Calculated properties

[r2SCAN meta-GGA] AuSi15C16 (space group Cm), (021) surface (remark: may be polar): specific surface energy = 2.4 J m⁻²
[r²SCAN+rVV10] tetragonal Pb2CsCl5: net spin moment = 0.0 μB/atom
[r2SCAN meta-GGA] LaIr4B4 (space group P42/n): calculated VBM–CBM gap = 0.0 eV
[r2SCAN meta-GGA] alpha-Al2O3 (space group R-3c, rhombohedral), neutral missing Al atom, Al-rich: defect formation enthalpy ΔHf = 13.0 eV
[the study of adsorption in HSE06 (starting from r²SCAN's structures)] luzonite AlGa3As4 (1 0 0) surface: E_ads of CO (HSE06) = -0.06 eV
[r²SCAN+rVV10] rock-salt CaS (space group Fm-3m): density ρ = 2.62 g/cc, cohesion energy = 5.13 eV atom⁻¹; vs experimental value: density 2.59 g/cm³ (cubic, 298 K), cohesive energy 222 kcal/mol
[r²SCAN+rVV10] Bi4Cs5 (2 0 -1) surface (space group C2/m, monoclinic) (remark: perhaps lowered by a distortion): specific surface energy = 0.2 J m⁻²
[r2SCAN meta-GGA] Zr4BN3 (space group Pm-3m), no spin: enthalpy of formation = -1.7 eV atom⁻¹
[r²SCAN+U] Cr8SrBa7F40 (space group P1, triclinic): density ρ = 4.77 g/cc, formation energy with respect to competing phases = 2 meV atom⁻¹
[r2SCAN meta-GGA] Bi8Pd3Ce4 (0 0 1) surface (space group P-4m2, tetragonal): r2SCAN molecular adsorption energy of H2S = -0.54 eV
[r2SCAN meta-GGA] CsBSe3 (space group P2_1/c, monoclinic): density ρ = 4.25 g/cc, formation energy with respect to competing phases = -8 meV atom⁻¹, cohesion energy = 3.59 eV atom⁻¹
[r²SCAN+rVV10] Cd2GeTe4 (space group I-4, tetragonal), neutral missing Te atom: M_tot(with vacancy) − M_tot(pristine) = 0.00 μB
[r2SCAN meta-GGA] Ga3Ni12Hf (space group P4/mmm, tetragonal) (remark: the magnetic order is undecided): maximum local magnetic moment = 0.38 μB, saturation magnetisation μ_0M_s = 0.17 T, absolute value of the spin polarization at EF = 69 %, E(lowest non-FM order) − E(FM) = 1 meV per magnetic atom
[r²SCAN+rVV10] Cu2SrGeS4 (01-12) surface (space group P3_221, trigonal): specific surface energy = 0.7 J m⁻²
[HSE06 hybrid DFT] Nb4Ta4Ag7KO24 (space group I4mm, tetragonal): average volume per atom = 12 Å^3/atom
[PBE0] FeSi17N24 (space group Pm, monoclinic) (remark: the magnetic order is undecided): maximum local magnetic moment = 3.12 μB, saturation magnetisation μ_0M_s = 0.11 T